{"compound": "K2Li3FeO4", "space_group": "P21/c", "method": "r2SCAN+U", "cell volume per atom [Å^3/atom]": 12.4}
{"compound": "PdGeSb", "space_group": "Pbca", "method": "r2SCAN+rVV10", "magnetic moment per atom [μB/atom]": 0.00}
{"compound": "trigonal Mg2Al7(10-10) surface", "space_group": "#162", "method": "DFT (PBEsol)", "work function Φ [eV]": 3.80}
{"compound": "tetragonal PrMg4Pd2", "space_group": "#136", "method": "r2SCAN meta-GGA", "formation enthalpy [eV per atom]": -0.51}
{"compound": "monoclinic ScSb3Se6", "space_group": "#11", "method": "r2SCAN+rVV10", "theoretical VBM–CBM gap [eV]": 0.53}
{"compound": "LiMg6ScO8", "space_group": "P4/mmm", "method": "r2SCAN meta-GGA", "calculated density [g/cc]": 3.61, "E_compound − E_competing phases [meV per atom]": 23, "cohesive energy of the solid [eV per atom]": 5.44}
{"compound": "kotulskite (palladium monotelluride)", "space_group": "#194", "system": "(10-10) slab", "method": "RPBE", "RPBE adsorption energy of OH [eV]": 0.98, "RPBE adsorption energy of OOH [eV]": 4.27, "E_ads(OH) − E_ads(OOH) (RPBE) [eV]": -3.285}
{"compound": "monoclinic La18Mn8AgSb36", "space_group": "#5", "method": "r2SCAN meta-GGA", "calculated density [g/cc]": 6.63, "E_compound − E_competing phases [meV per atom]": 33, "cohesive energy of the solid [eV per atom]": 3.95, "electronic density of states at the Fermi level N(EF) [per eV per atom]": 0.23}
{"compound": "rhombohedral CuMnCl3", "space_group": "#148", "method": "r2SCAN+U+rVV10", "elongation of the Wulff polyhedron": 1, "flatness of the equilibrium crystal shape": 2.68, "fractional area of the dominant set of symmetry-equivalent faces on the Wulff polyhedron [%]": 53, "weighted surface energy γ̄ (Wulff shape) [J m⁻²]": 0.26, "ΔEf (5 nm particle) [eV per atom]": -1.143, "equilibrium crystal shape (ECS) sphericity Ψ": 0.79}
{"compound": "orthorhombic Cr3Au5(221) surface", "space_group": "#65", "method": "r2SCAN+rVV10", "surface energy σ [J m⁻²]": 1.48}
{"compound": "Zr5Al3", "space_group": "I4/mcm", "system": "(411) surface", "measured": "Zr5Al3 (phase not stated): work function 3 eV (1550 K, approximate)", "method": "r2SCAN meta-GGA", "work function Φ [eV]": 3.83}
{"compound": "In24TaAs7O56", "space_group": "C2", "method": "r2SCAN meta-GGA", "formation enthalpy [eV per atom]": -1.75}
{"compound": "monoclinic ZrVO4", "space_group": "#13", "method": "r2SCAN+rVV10", "formation enthalpy [eV per atom]": -3.25}
{"compound": "NaAu2Zn9", "space_group": "I41/amd", "method": "r2SCAN meta-GGA", "magnetic moment per atom [μB/atom]": 0.00}
{"compound": "rhombohedral Ni5Cu3", "space_group": "#166", "method": "r2SCAN meta-GGA", "mean formation energy of a set of vacancies [eV]": 1.32}
{"compound": "PtAg5", "space_group": "P-62m", "system": "(0001) surface", "method": "RPBE", "RPBE-calculated hydrogen adsorption energy ΔE_H* [eV]": -0.22}
{"compound": "tetragonal Ni6SiS2", "space_group": "#119", "method": "r2SCAN meta-GGA", "calculated density [g/cc]": 6.79, "E_compound − E_competing phases [meV per atom]": 29, "cohesive energy of the solid [eV per atom]": 4.68, "electronic density of states at the Fermi level N(EF) [per eV per atom]": 0.59}
{"compound": "BaGa2B2O7", "space_group": "Cmcm", "method": "HSE06 hybrid DFT", "formation enthalpy [eV per atom]": -2.46}
{"compound": "orthorhombic Zr4Ni3Ir", "space_group": "#25", "method": "r2SCAN meta-GGA", "magnetic moment per atom [μB/atom]": 0.00}
{"compound": "pseudowollastonite-type strontium metasilicate", "measured": "density 3.65 g/cm³ (monoclinic)", "method": "r2SCAN meta-GGA", "calculated density [g/cc]": 3.65, "E_compound − E_competing phases [meV per atom]": -57, "cohesive energy of the solid [eV per atom]": 6.27}
{"compound": "tetragonal BaAl4(110) surface", "space_group": "#139", "method": "r2SCAN meta-GGA", "surface energy σ [J m⁻²]": 0.93}
{"compound": "pyrochlore yttrium hafnate(331) surface", "space_group": "#227", "method": "r2SCAN meta-GGA", "surface energy σ [J m⁻²]": 1.30}
{"compound": "cubic Ti4CN3", "space_group": "#221", "system": "dilute W impurity", "method": "r2SCAN meta-GGA", "W solution energy E_sol [eV]": 1.01, "W dissolution enthalpy under solute-saturated conditions [eV]": 1.36, "volume change per W solute atom [Å^3]": 0.8}
{"compound": "monoclinic titanium(III) oxyfluoride", "space_group": "#14", "measured": "TiOF (rutile, P42/mnm): density 4.22 g/cm³ (X-ray density, X-ray cell)", "method": "r2SCAN meta-GGA", "calculated density [g/cc]": 4.00, "E_compound − E_competing phases [meV per atom]": 11, "cohesive energy of the solid [eV per atom]": 6.16, "electronic density of states at the Fermi level N(EF) [per eV per atom]": 0.33}
{"compound": "hexagonal CoIr3", "space_group": "#194", "method": "r2SCAN meta-GGA", "largest atomic magnetic moment [Bohr magnetons]": 2.16, "magnetic polarization J [T]": 0.73, "magnitude of the spin polarisation of the Fermi-level density of states [%]": 14, "FM stabilisation energy against the most favourable competing order [meV per magnetic atom]": 58}
{"compound": "chalcopyrite copper gallium telluride", "space_group": "#122", "system": "neutral Te-site vacancy (VTe)", "method": "r2SCAN meta-GGA", "vacancy-induced change in total magnetic moment [Bohr magnetons]": 0.00}
{"compound": "sinoite (disilicon dinitride oxide)", "system": "P substituting for N (PN)", "method": "r2SCAN, against HSE06's band edges", "donor level below the CBM [eV]": 5.69, "acceptor energy level EA measured from the top of the valence band [eV]": 5.79, "deepest defect energy level (above the VBM or below the CBM, whichever is closer) [eV]": 0.92}
{"compound": "orthorhombic TaW2B4", "space_group": "#71", "method": "DFT (PBEsol)", "bulk modulus B0 [GPa]": 345}
{"compound": "Fe5RhAl6", "space_group": "P2/m", "method": "r2SCAN meta-GGA", "cell volume per atom [Å^3/atom]": 12.6}
{"compound": "Pd4GaGe", "space_group": "Pnma", "method": "r2SCAN meta-GGA", "lowest antisite pair formation energy [eV]": -0.02}
{"compound": "orthorhombic ThNbN3(010) surface", "space_group": "#63", "method": "r2SCAN meta-GGA", "surface energy σ [J m⁻²]": 0.79}
{"compound": "monoclinic PtSi15B8P8(001) surface", "space_group": "#5", "method": "r2SCAN meta-GGA", "surface energy σ [J m⁻²]": 1.42}